First-principles data

compound & symmetry & theory & cohesive energy per volume by AFQMC [eV/Å³] \\
\hline
3C-SiC & F-43m & derived from r2SCAN and from AFQMC on cohesion (with the RPA's size correction) & 0.626 \\
tetragonal LiScO2 (lithium scandium oxide) & I41/amd, no. 141 & derived from r2SCAN and from AFQMC on cohesion (with the RPA's size correction) & 0.596 \\
elpasolite ScNaCs2F6 & Fm-3m, no. 225 & derived from r2SCAN and from AFQMC on cohesion (with the RPA's size correction) & 0.279 \\